Computed values

We ran PBEsol on epsilon1-copper germanide and found that its total magnetic moment per atom is 0.00 μB per atom.
We ran r2SCAN on Zr₄CN₃ (P-3m1) and found that its density is 6.92 g/cm3, its decomposition energy ΔEd (compound minus competing phases) is 156 meV/atom, its atomization energy per atom is 7.18 eV per atom and its D(EF) is 0.21 per eV per atom.
When Cu₂YCa₂Si₂Se (R-3m) (spin-orbit: if heavy) is calculated with r2SCAN, the 300 K resistivity of 8-nm-wide square nanowires from r2SCAN, corrected for spin-orbit interaction where applicable is 30.6 μΩ cm.
When MgLa₂ (I4/mmm) is calculated with r2SCAN, the density is 4.93 g/cm3, the atomization energy per atom is 3.28 eV per atom and the D(EF) is 0.69 per eV per atom.
When gamma-GeSi₂N₄ is calculated with PBEsol, the compression modulus is 280 GPa.
When HgSr₂SbO₆ (C2/m) is calculated with r²SCAN+rVV10, the density is 6.94 g/cm3, the decomposition energy ΔEd (compound minus competing phases) is 93 meV/atom and the atomization energy per atom is 4.44 eV per atom.
When Al₁₂CuTb₄ (Im-3m) is calculated with r2SCAN, the density is 5.34 g/cm3, the decomposition energy ΔEd (compound minus competing phases) is 29 meV/atom and the D(EF) is 0.31 per eV per atom.
We ran the Boltzmann equation for a metal (on r²SCAN's electron-phonon coupling, with PBEsol's spin-orbit correction) on Ge₃Te₄ (R-3m) (spin-orbit: if heavy) and found that its phonon contribution to the electrical resistivity at 300 K is 77.84 μΩ cm, its phonon-limited resistivity at 300 K along the most conductive direction (r2SCAN, with any spin-orbit correction) is 60.99 μΩ cm, its resistivity anisotropy ρ_max/ρ_min (r2SCAN, with any spin-orbit correction) is 2.85, its electron mean free path λ at 300 K (r2SCAN, with any SOC correction) is 2.9 nm, its τ_Drude (300 K, r2SCAN, SOC-corrected where applicable) is 4.4 fs and its 300 K resistivity of 8-nm-wide square nanowires from r2SCAN, corrected for spin-orbit interaction where applicable is 76.7 μΩ cm.
We ran Boltzmann transport at a constant relaxation time (r²SCAN's bands fitted to HSE06's, with spin-orbit coupling) on orthorhombic GeS (Pnma) and found that its doping-optimized n-type power factor at 600 K for a 10 fs scattering time is 60.4 μW/(cm K²), its doping-optimised n-type power factor along the most favourable axis at 600 K for a 10 fs scattering time is 89.0 μW/(cm K²), its power factor S²σ at optimal hole doping at 600 K for a relaxation time of 10 fs is 38.8 μW/(cm K²), its (S²σ)_max for hole doping along the highest-PF axis (CRTA, τ = 10 fs, T = 600 K) is 54.2 μW/(cm K²), its conductivity effective mass m*c at 600 K for an electron concentration of 10²¹ cm⁻³ is 0.48 m0 and its Seebeck coefficient at 600 K and an electron concentration of 10²¹ cm⁻³ in the constant relaxation time approximation is -93 μV/K.
When BiLa₂Rb₄SbF₁₆ (100) (P1) is calculated with PBEsol, the surface formation energy is 0.35 J/m^2.
When V₃Mg₄AgO₁₂ (I-42d) is calculated with r2SCAN, the rigidity modulus is 54 GPa and the elastic modulus (E) is 141 GPa.
When BiSnAsS (R3m) is calculated with rev-vdW-DF2, the average volume per atom is 26.5 Å³/atom.